Simulation summary

A substitutional As impurity at the Te site (As_Te) (next to 4 Pb and 2 Sn) in PbSnSTe [P-1] (site fraction 1/8) was studied in r2SCAN-L (remark: doubtful: it includes the strain energy of another functional's geometry), where its substitution energy E_sub equals 0.81 eV. A neutral F vacancy (site 3 of 3) in a sheet of MgSb2F8 (33-atom cell, from the pure elements) was studied in hybrid DFT (HSE06) (remark: doubtful: it includes the strain energy of another functional's geometry), where its defect formation energy equals 4.71 eV. Within r2SCAN+rVV10, a neutral Ge-on-Se antisite (site 1 of 5) in Sn3Ge2Se10 [P-3m1] (45-atom cell, from the pure elements) (remark: doubtful: it relaxed to a cell whose proportions differ from the given one's by over 8%) is found to have a defect formation energy of 2.61 eV. A substitutional B impurity at the C site (B_C) (next to 6 Ti) in Zr2WTi2C5 [R-3m] (site fraction 1/20) was studied in hybrid DFT (HSE06), where its substitution energy E_sub equals 1.06 eV. Within PET-OMat-S (machine-learned potential), the RuPt4Pd (110) surface [P4/mmm] (3.9-Å-thick slab) is found to have an E_surf of 2.01 J m⁻². Within hybrid DFT (HSE06), the YSO (110) surface [Cmce] (7.7-Å-thick slab) is found to have an E_vac − E_CBM of 2.05 eV. Within PET-OMat-S (machine-learned potential), the (100) surface of Ag2GeS3 [Imm2] (7.6 Å film) is found to have an E_surf of 0.17 J m⁻². the YOs2Si2 (100) surface [I4/mmm] (6.2-Å-thick slab) was studied in DFT (PBEsol), where its D(E) averaged from about 0.2 eV below to about 0.2 eV above EF equals 0.806 states/eV per atom. MgCdZn4O6 [Cmmm] was studied in MACE-MPA-0 (machine-learned potential), where its cell volume per atom equals 10.8 A^3/atom. A substitutional Rb impurity at the Ba site (Rb_Ba) in BaAg2BiAs [P4/nmm] (site fraction 1/8) was studied in rev-vdW-DF2, where its D(E) averaged from about 0.4 eV below to about 0.4 eV above EF equals 0.298 states/eV per atom. Within r2SCAN+SOC, a neutral Ag vacancy defect (Vac_Ag) in TiMo5IrAg [Pmm2] (32-atom host supercell) is found to have a D(E) averaged from about 0.4 eV below to about 0.4 eV above EF of 0.910 states/eV per atom. fergusonite GdTaO4 [C2/c] was studied in MS1, where its highest spin moment of any atom equals 6.820 Bohr magnetons. Within r2SCAN+SOC, the Sc2S2Se (100) surface [Immm] (11.1-Å-thick slab) (remark: doubtful: it includes the strain energy of another functional's geometry) is found to have an E_surf of 1.02 J m⁻². V4CuTe8 [F-43m] was studied in MS-PBEl (remark: doubtful: it includes the strain energy of another functional's geometry), where its formation energy equals -0.38 eV atom⁻¹. Ca2PtAl3 [P63/mmc] was studied in hybrid DFT (HSE06), where its D(E) averaged from about 0.4 eV below to about 0.4 eV above EF equals 0.278 states/eV per atom. A substitutional Ni impurity at the Al site (Ni_Al) in V6MoAl [Amm2] (site fraction 1/4) was studied in DFT (r2SCAN), where its D(E) averaged from about 0.4 eV below to about 0.4 eV above EF equals 1.081 states/eV per atom.